{"compound": "CoPt5", "space_group": "P4/mmm", "method": "EAM (force field)", "modulus of rigidity (Hill average) [GPa]": 67.97, "E_VRH [GPa]": 188.1, "elastic stiffness c11 [GPa]": 381.8, "elastic stiffness c12 [GPa]": 210.1, "elastic stiffness c13 [GPa]": 236.7, "elastic stiffness c33 [GPa]": 300.5}
{"compound": "CdCN₂", "space_group": "R-3m", "system": "under uniaxial strain of +0.75% in the [11-20] direction", "method": "HISS", "calculated Eg (direct) [eV]": 4.310}
{"compound": "Cd₄ZnS₄Te", "space_group": "I-4m2", "method": "PET-MAD-S 1.6 (machine-learned potential)", "elastic stiffness c44 [GPa]": 23.95, "VRH Poisson's ratio": 0.359, "longitudinal sound velocity vl (polycrystalline) [km/s]": 4.026, "shear sound speed (polycrystalline) [km/s]": 1.889, "θD from elastic constants [K]": 214.2}
{"compound": "Ta₂ZrC₃ (tantalum zirconium carbide)", "space_group": "Immm", "method": "DFT-r2SCAN", "electron-phonon coupling constant λ": 0.710, "mean free path of electrons at 300 K [nm]": 4.930}
{"compound": "Zr-Pt-Cu-Al compound Zr₃PtCu₂Al₃", "space_group": "P-62m", "method": "DFT (LDA)", "heat of formation [eV/atom]": -0.69}
{"compound": "TaW2Ru", "space_group": "C2/m", "method": "DFT-HSE06", "electronic density of states near the Fermi level (within about 0.2 eV) [states/eV per atom]": 0.554, "avg. Fermi velocity vF [10⁵ m/s]": 5.730}
{"compound": "Sc2SiGe", "space_group": "Pm", "method": "WC", "remark": "doubtful: it includes the strain energy of another functional's geometry", "enthalpy of mixing ΔH_mix from the Cmcm end members ScSi and ScGe [meV/atom]": 9.121}
{"compound": "Li₂MgSiSe₄", "space_group": "I-4", "method": "DFT-PBEsol", "heat of formation [eV/atom]": -0.96}
{"compound": "Au-Ga compound AuGa", "space_group": "Pnma", "method": "DFT-PBEsol", "electronic density of states near the Fermi level (within about 0.2 eV) [states/eV per atom]": 0.225}
{"compound": "V₂CSn MAX phase", "space_group": "P6₃/mmc", "method": "DFT-r2SCAN", "heat of formation [eV/atom]": -0.41}
{"compound": "MgCN₂", "space_group": "P6₃/mmc", "system": "shear strain of +0.75% between the [1-100] and [11-20] directions", "method": "DFT-r2SCAN", "remark": "without LO-TO splitting", "highest optical phonon frequency at Γ [cm^-1]": 2317}
{"compound": "Ti3N", "space_group": "R-3c", "method": "DFT-r2SCAN", "remark": "without LO-TO splitting", "highest optical phonon frequency at Γ [cm^-1]": 583}
{"compound": "CuSiAsTe", "space_group": "R3m", "method": "DFT-r2SCAN", "remark": "without LO-TO splitting", "highest optical phonon frequency at Γ [cm^-1]": 366}
{"compound": "Cu3Al5", "space_group": "Fmm2", "system": "on the lattice of Ag3Al5", "method": "HISS", "electronic density of states near the Fermi level (within about 0.2 eV) [states/eV per atom]": 0.274}
{"compound": "Rb₂SeI₄", "space_group": "I4/mmm", "method": "DFT-r2SCAN", "static dielectric constant ε0": 7.3}
{"compound": "In₄GeSb₂S", "space_group": "I-42m", "method": "PET-MAD-S 1.6+D3(BJ) (machine-learned potential)", "lowest optical phonon frequency at Γ (imaginary shown as negative) [cm^-1]": 37.78}